Calculated properties

| crystal | space group | case | functional | remark | result |
|---|---|---|---|---|---|
| ZB InP | - | Ru$_{\mathrm{In}}$, most favourable atomic arrangement for each defect charge | DD-r²SCAN | the spin is unsure | relaxation volume (charge -1, Fermi level at the valence band top) -15.4 Å³; relaxation volume (charge -1, Fermi level at the conduction band bottom) -29.5 Å³; slope of the formation energy with tensile biaxial strain in the (001) plane (charge -1, Fermi level at the valence band top) 62 meV/%; slope of the formation energy with tensile strain under uniaxial stress along [110] (charge -1, Fermi level at the valence band top, minimum over orientations) 11 meV/%; slope of the formation energy with tensile strain under uniaxial stress along [110] (charge -1, Fermi level at the valence band top, maximum over orientations) 51 meV/% |
| CuAu-type In$_{0.5}$Ga$_{0.5}$As | - | Si$_{\mathrm{In}}$-Zn$_{\mathrm{Ga}}$, atomically ordered alloy, global-minimum geometry for each charge state q | hybrid DFT (HSE06) | not checked against measurements | relaxation volume (charge 0) -15.7 Å³; slope of the formation energy with tensile biaxial strain in the (001) plane (charge 0) 44 meV/%; slope of the formation energy with tensile strain under uniaxial stress along [100] of the tetragonal cell (charge 0) 22 meV/% |
| cubic PtAl$_2$ | No. 225 | P hopping between interstitial positions, P on a Pt site with the Pt atom pushed out at rest, highest saddle for 3D diffusion, P coordinated by 4 Al and 3 Pt, host Al displaced from lattice sites | DFT (r2SCAN) | rough, from a coarse k-mesh | relaxation volume 15.2 Å³ |
| cubic Y$_2$O$_3$ | No. 206 | Ge$_{\mathrm{Y}}$-N$_{\mathrm{O}}$, most favourable atomic arrangement for each defect charge | DFT (r2SCAN) | not checked against measurements | relaxation volume (charge +1, Fermi level at the valence band top) -8.4 Å³; relaxation volume (charge +1, Fermi level at the conduction band bottom) -4.0 Å³ |
| α-Al$_2$O$_3$ | - | Mg$_{\mathrm{Al}}$-N$_{\mathrm{O}}$, most favourable atomic arrangement for each defect charge | DFT (r2SCAN) | not checked against measurements | relaxation volume (charge 0) 7.0 Å³ |
| rock salt ZrN | - | Fe$_{\mathrm{Zr}}$ | DFT (r2SCAN) | not checked against measurements | relaxation volume -3.3 Å³; local moment on the solute 3.2 μB; change in the total moment from the defect 3.2 μB; slope of the formation energy with tensile biaxial strain in the (001) plane 85 meV/%; slope of the formation energy with tensile strain under uniaxial stress along [100] 35 meV/% |
| wurtzite BeO | - | Li$_{\mathrm{Be}}$-Li$_{\mathrm{Be}}$, most favourable atomic arrangement for each defect charge | hybrid DFT (HSE06) | not checked against measurements | relaxation volume (charge 0) 11.5 Å³; slope of the formation energy with tensile biaxial strain in the (001) plane (charge 0) -213 meV/%; slope of the formation energy with tensile strain under uniaxial stress along [100] (charge 0, minimum over orientations) -155 meV/%; slope of the formation energy with tensile strain under uniaxial stress along [100] (charge 0, maximum over orientations) 35 meV/% |
| 4H-SiC | - | C$_{\mathrm{Si}}$-Mg$_{\mathrm{Si}}$, most favourable atomic arrangement for each defect charge | DFT (r2SCAN) | the spin is unsure; not checked against measurements | relaxation volume (charge 0) 2.6 Å³; slope of the formation energy with tensile biaxial strain in the (001) plane (charge 0) -100 meV/%; slope of the formation energy with tensile strain under uniaxial stress along [100] (charge 0, minimum over orientations) -98 meV/%; slope of the formation energy with tensile strain under uniaxial stress along [100] (charge 0, maximum over orientations) 76 meV/% |
| diamond cubic Si | No. 227 | Pt$_{\mathrm{Si}}$-Zn$_{\mathrm{Si}}$, most favourable atomic arrangement for each defect charge | hybrid DFT (HSE06) | - | relaxation volume (charge 0) -1.9 Å³; slope of the formation energy with tensile biaxial strain in the (001) plane (charge 0) 15 meV/%; slope of the formation energy with tensile strain under uniaxial stress along [110] (charge 0, minimum over orientations) -12 meV/%; slope of the formation energy with tensile strain under uniaxial stress along [110] (charge 0, maximum over orientations) 27 meV/% |
| β-Si3N4 | P63/m | C on Si's site next to Ti on Si's site, in its lowest form at each charge | hybrid DFT (HSE06) | not checked against measurements | relaxation volume (charge -1, Fermi level at the valence band top) 2.5 Å³; relaxation volume (charge -1, Fermi level at the conduction band bottom) 0.3 Å³ |
| wurtzite AlN | - | Y$_{\mathrm{Al}}$-Zr$_{\mathrm{Al}}$, most favourable atomic arrangement for each defect charge | hybrid DFT (HSE06) | not checked against measurements | relaxation volume (charge +1, Fermi level at the valence band top) 20.6 Å³; relaxation volume (charge +1, Fermi level at the conduction band bottom) 27.6 Å³; slope of the formation energy with tensile biaxial strain in the (001) plane (charge +1, Fermi level at the valence band top) -423 meV/%; slope of the formation energy with tensile strain under uniaxial stress along [100] (charge +1, Fermi level at the valence band top, minimum over orientations) -152 meV/%; slope of the formation energy with tensile strain under uniaxial stress along [100] (charge +1, Fermi level at the valence band top, maximum over orientations) -149 meV/% |
| zinc-blende GaAs | F-43m | Te on As's site next to a vacancy of Ga, in its lowest form at each charge | DD-r²SCAN | the spin is unsure | relaxation volume (charge 0) -2.0 Å³; slope of the formation energy with tensile biaxial strain in the (001) plane (charge 0, minimum over orientations) -4 meV/%; slope of the formation energy with tensile biaxial strain in the (001) plane (charge 0, maximum over orientations) 18 meV/%; slope of the formation energy with tensile strain under uniaxial stress along [110] (charge 0, minimum over orientations) -21 meV/%; slope of the formation energy with tensile strain under uniaxial stress along [110] (charge 0, maximum over orientations) 22 meV/% |
| sinoite (Si$_2$N$_2$O) | - | Sc$_{\mathrm{Si}}$, most favourable atomic arrangement for each defect charge | DD-r²SCAN | not checked against measurements | relaxation volume (charge 0) 12.1 Å³ |
| polar orthorhombic HfO$_2$ | No. 29 | Si$_{\mathrm{Hf}}$-Ti$_{\mathrm{Hf}}$, most favourable atomic arrangement for each defect charge | DD-r²SCAN | the spin is unsure; not checked against measurements | relaxation volume (charge -2, Fermi level at the valence band top) 3.7 Å³; relaxation volume (charge -2, Fermi level at the conduction band bottom) 0.1 Å³; slope of the formation energy with tensile biaxial strain in the (001) plane (charge -2, Fermi level at the valence band top) -80 meV/%; slope of the formation energy with tensile strain under uniaxial stress along [100] (charge -2, Fermi level at the valence band top) 20 meV/% |
| TiSi2 | Cmcm | interstitial C, another low site, C next to 3 Si and 2 Ti, 1.77 Å from the nearest ideal Ti site | DFT (r2SCAN) | rough, from a coarse k-mesh | relaxation volume 10.2 Å³ |
| GaSb-I | - | V$_{\mathrm{Ga}}$, most favourable atomic arrangement for each defect charge | hybrid DFT (HSE06) | not checked against measurements | relaxation volume (charge -2, Fermi level at the valence band top) -22.2 Å³; relaxation volume (charge -2, Fermi level at the conduction band bottom) -71.2 Å³; slope of the formation energy with tensile biaxial strain in the (001) plane (charge -2, Fermi level at the valence band top) 86 meV/%; slope of the formation energy with tensile strain under uniaxial stress along [110] (charge -2, Fermi level at the valence band top, minimum over orientations) 19 meV/%; slope of the formation energy with tensile strain under uniaxial stress along [110] (charge -2, Fermi level at the valence band top, maximum over orientations) 64 meV/% |